Calculated properties

| compound | system | method | remark | core-level O 1s binding energy (from the vacuum level of the adsorbate-free surface, calibrated to one measured line) [eV] | core-level O 1s binding-energy shift (relative to the substrate's own line) [eV] |
|---|---|---|---|---|---|
| a-SiO$_{2}$ functionalized with OH at 4.1 groups/nm² | surface O atom (bonded to Si, and to Si of the adsorbate; 0.3 Å below the adsorbate-free surface's top heavy atom; one of 2 alike) beside the adsorbed product of the step O-H* + O-SiMe2(NMe2)* → (O)2SiMe2* + HNMe2 (earlier: SiMe2(NMe2)2 binds at O-H and loses NMe2 as HNMe2), θ = 0.69 nm⁻² | HSE06 ΔSCF on r2SCAN+rVV10 geometries | its lab check passed, but had no case like this; one small patch, and a learned potential made the glass; the surface is metastable, as it has a lower form; the product may have lower forms | 537.96 | -0.21 |